Calculated properties

Ba1 I4 (010) [P-1], 15.7 Å thick film
functional: LDA
remark: doubtful: it includes the strain energy of another functional's geometry
surface energy: 0.2 J/m²

Al4 Co1 Ru3 (100) [I4/mmm], 6.2 Å thick film
functional: PBEsol+SOC
remark: doubtful: it includes the strain energy of another functional's geometry
surface energy: 2.5 J/m²

Cu1 Sb2 U1 (101) [P4/nmm], 7.8 Å thick film
functional: BEEF-vdW
remark: doubtful: it includes the strain energy of another functional's geometry
surface energy: 0.8 J/m²

As3 Ca2 Pd6 (10-10) [P-62m], 6.3 Å thick film
functional: r2SCAN
surface energy: 1.0 J/m²

B1 Rh6 Ti2 (111) [Fm-3m], 4.5 Å thick film
functional: PET-OMat-S (machine-learned potential)
surface energy: 2.0 J/m²

In3 Ir1 (010) [Pnma], 12.5 Å thick film
functional: r2SCAN
remark: doubtful: it includes the strain energy of another functional's geometry
surface energy: 0.9 J/m²

Al4 As2 Ga1 Sb3 (100) [I-4m2], 8.4 Å thick film
functional: r2SCAN+SOC
remark: doubtful: it includes the strain energy of another functional's geometry
surface energy: 0.7 J/m²

Cu1 Hf1 Zn1 (10-10) [P-62m], 11.7 Å thick film
functional: BLYP
remark: doubtful: it includes the strain energy of another functional's geometry
surface energy: 1.9 J/m²

nickel bismuthide (100) [Cmcm], 3.7 Å thick film
functional: HSE06
remark: doubtful: it includes the strain energy of another functional's geometry
surface energy: 0.5 J/m²

FeNi5 [P4/mmm], (110) surface, 3.5 Å film
functional: r2SCAN+rVV10
surface energy: 2.8 J/m²

Ag1 Sc4 Zn1 (110) [P4/mmm], 9.2 Å thick film
functional: r2SCAN+rVV10
surface energy: 1.3 J/m²

ScPdSi [P-6m2], (11-20) surface, 6.3 Å film
functional: PBEsol
remark: doubtful: the cells may differ in a second way, such as a distortion that only some of them made, so their differences needn't come from the stated change
surface energy: 1.8 J/m²

Al1 Cu1 Ni1 Ti1 (110) [F-43m], 6.2 Å thick film
functional: LDA
remark: doubtful: it includes the strain energy of another functional's geometry
surface energy: 2.2 J/m²

Sr4Cu2Al3 [C2/m], (010) surface, 8.0 Å film
functional: LDA
surface energy: 1.0 J/m²

Ga1 In1 Ni4 Zr2 (10-10) [P-3m1], 7.2 Å thick film
functional: PBEsol
surface energy: 2.3 J/m²

Rh1 Sn4 (001) [I41/acd], 17.4 Å thick film
functional: PET-MAD-S 1.6 (machine-learned potential)
surface energy: 0.6 J/m²